DFT results

Compound, Case, Functional, Remark, Result
bare NiAl(110), "surface Al atom (bonded to 6 Ni and 4 Al, and to F of the adsorbate; 0.1 Å above the adsorbate-free surface's top heavy atom; one of 2 alike) beside reacted F2 (split into 2 × F (on Al)), coverage 1.08 per nm²", PBEsol ΔSCF on r²SCAN+rVV10 geometries, "its lab check passed, but had no case like this; other products may be lower", core-level Al 2p3/2 binding-energy shift (relative to the substrate's own line) 0.50 eV
clean RuAl(110) slab, surface Al atom (bonded to 6 Ru and 4 Al; level with the surface's top heavy atom; one of 8 alike), RPBE ΔSCF on r²SCAN+rVV10 geometries, "its lab check passed, but had no case like this", core-level Al 2p3/2 binding-energy shift (relative to the substrate's own line) 0.11 eV
"hydroxylated α-Al2O3(0001), with 15.3 bridging OH per nm²", "Al atom (in CH4Al; bonded to H and C, and to 2 O of the surface) of reacted AlMe (turned into CH4Al (with H from the slab, on O)), coverage 0.73 per nm²", r²SCAN ΔSCF on r²SCAN+rVV10 geometries, not checked against measurements; other products may be lower, core-level Al 2p3/2 binding-energy shift (relative to Al bonded to C in gaseous AlMe) -3.34 eV; initial-state part of the Al 2p3/2 shift (relative to Al bonded to C in gaseous AlMe) -1.87 eV; final-state (screening) part of the Al 2p3/2 shift (relative to Al bonded to C in gaseous AlMe) -1.47 eV
a-InGaZnO4 with OH coverage of 6.9 nm⁻², "Al atom (bonded to O and 2 C, and to O of the surface) of intact adsorbed AlMe2(OiPr), adsorbed at an areal density of 0.86/nm²", HSE06 ΔSCF on r²SCAN+rVV10 geometries, "not checked against measurements; one small patch, and a learned potential made the glass; the surface is metastable, as it has a lower form; a bond of the surface opens", core-level Al 2p3/2 binding-energy shift (relative to Al bonded to O and 2 C in gaseous AlMe2(OiPr)) -1.79 eV
clean AlN(10-10) slab, "surface Al atom (bonded to 3 N, and to Cl of the adsorbate; level with the adsorbate-free surface's top heavy atom; one of 2 alike) beside intact adsorbed AlCl3, adsorbed at an areal density of 1.08/nm²", r²SCAN ΔSCF on r²SCAN+rVV10 geometries, "its lab check passed, but had no case like this; at best metastable, as a reacted form is lower", core-level Al 2p3/2 binding-energy shift (relative to the substrate's own line) 0.50 eV; initial-state part of the Al 2p3/2 shift (relative to the substrate's own line) 0.37 eV; final-state (screening) part of the Al 2p3/2 shift (relative to the substrate's own line) 0.13 eV
dried a-SiO2 slab with a free OH coverage of 1.4 nm⁻² and strained Si exposed at the surface, "Al atom (bonded to O and 2 C, and to O of the surface) of intact adsorbed AlMe2(OiPr), adsorbed at an areal density of 0.69/nm²", PBEsol ΔSCF on r²SCAN+rVV10 geometries, "not checked against measurements; one small patch, and a learned potential made the glass; the surface is metastable, as it has a lower form; at best metastable, as a reacted form is lower", core-level Al 2p3/2 binding-energy shift (relative to Al bonded to O and 2 C in gaseous AlMe2(OiPr)) 0.31 eV